First-principles data

formula & case & theory & remark & ionisation energy of occupied level 17, counted from the highest, degenerate levels grouped [eV] & ionisation energy of occupied level 18, counted from the highest, degenerate levels grouped [eV] & ionisation energy of occupied level 19, counted from the highest, degenerate levels grouped [eV] & ionisation energy of occupied level 20, counted from the highest, degenerate levels grouped [eV] & ionisation energy of occupied level 21, counted from the highest, degenerate levels grouped [eV] & ionisation energy of occupied level 22, counted from the highest, degenerate levels grouped [eV] \\
\hline
gaseous BMe2(OCH2CF3) & name: dimethyl(2,2,2-trifluoroethoxy)borane & G0W0@ωB97X-D3(BJ)//ωB97X-D3(BJ) & not checked against measurements & 20.4 & 22.4 & 22.6 & 23.2 & 25.3 & 32.5 \\